First-principles data

When the (0 0 1) face of thallium carbonate (C2/m, No. 12) (12.8 Å thick film) is calculated with DFT (LDA), the electron affinity is 3.08 eV.
When the (0 1 0) face of Li₂TaO₃ (C2/m, No. 12) (13.2 Å thick film) is calculated with LAK, the electron affinity is 2.75 eV.